Simulation summary

Hf on Si's site next to Mg on Si's site in beta-Si3N4 (P63/m) (charge 0, C1 symmetry) was studied in RPBE at r2SCAN's lattice, where its mean Mg–N distance (defect Mg to 3 N neighbours) equals 1.916 Å.